| formula | symmetry | case | theory | density of states within about 0.4 eV of the Fermi level [states/eV per atom] |
|---|---|---|---|---|
| Sr3PdP4 | Immm | - | HSE06 hybrid DFT | 0.116 |
| Ga5AlN2As4 | Cm | S substituting for N (site 1 of 2), 1 in 6 | r2SCAN+D4 | 0.106 |
| PtPd12In3 | P4/mmm | Cd substituting for In (site 1 of 2), 1 in 6 | r2SCAN+SOC | 0.880 |
| Ra2LaMoO6 | I4/mmm | S_O defect, substitution level 1/18 | r2SCAN meta-GGA | 0.418 |